A (0001) slab of A-type lutetium oxide (space group P-3m1) (thickness t = 5.8 Å) was studied in PET-OMat-S+D3(BJ) (machine-learned potential), where its surface energy equals 1.07 J/m2.
A (001) slab of cubic zirconium nitride (thickness t = 4.6 Å) was studied in PW91 (remark: doubtful: it includes the strain energy of another functional's geometry), where its surface energy equals 1.47 J/m2.
Within PBEsol, the (110) surface of VWSi4 (space group C2/m) (5.9 Å film) is found to have a surface energy of 2.53 J/m2.
A (10-10) slab of hexagonal Hf3Sc (space group P6_3/mmc) (thickness t = 11.1 Å) was studied in rVV10 (remark: doubtful: it includes the strain energy of another functional's geometry), where its surface energy equals 1.82 J/m2.
Within r2SCAN, a (11-20) slab of rhombohedral CdHgS5Zn3 (space group R3m) (thickness t = 3.9 Å) (remark: doubtful: it includes the strain energy of another functional's geometry) is found to have a surface energy of 0.33 J/m2.
Within PET-OMat-S (machine-learned potential), a (001) slab of tetragonal tungsten digermanide (space group I4/mmm) (thickness t = 4.1 Å) is found to have a surface energy of 1.34 J/m2.
A (0001) slab of β-germanium nitride (thickness t = 7.7 Å) was studied in PET-OMAD-S (machine-learned potential), where its surface energy equals 2.10 J/m2.
Within MACE-MPA-0 (machine-learned potential), a (11-20) slab of 2H-copper gallium oxide (thickness t = 4.5 Å) is found to have a surface energy of 0.95 J/m2.
A (11-20) slab of rhombohedral C4Hf3Nb (space group R-3m) (thickness t = 4.9 Å) was studied in PET-OMat-S (machine-learned potential), where its surface energy equals 3.42 J/m2.
Within r2SCAN, the (11-20) surface of InGaPSb (space group P3m1) (8.5 Å film) (remark: doubtful: it includes the strain energy of another functional's geometry) is found to have a surface energy of 0.25 J/m2.
A (001) slab of orthorhombic Pd3Pt2 (space group Immm) (thickness t = 20.9 Å) was studied in MACE-MPA-0 (machine-learned potential), where its surface energy equals 1.76 J/m2.
A (110) slab of cubic lithium oxide (space group Fm-3m) (thickness t = 14.7 Å) was studied in SevenNet-l3i5 (machine-learned potential), where its surface energy equals 0.90 J/m2.